Computed values

LAK on r2SCAN geometries run on InGaZnO4 with an amorphous structure, In atom (bonded to 5 O; to 6 O without the defect; 2.34 Å from the defect) at an O vacancy (charge +2; the missing O was bonded to 2 In and 2 Zn; nearest metals Zn at 2.1 Å, In at 2.3 Å, In at 2.4 Å, Zn at 2.6 Å and Ga at 3.2 Å) (remark: such values missed their lab check, which had only other elements; a learned potential made the glass) finished: quadrupole coupling C_Q of ¹¹⁵In = -114 MHz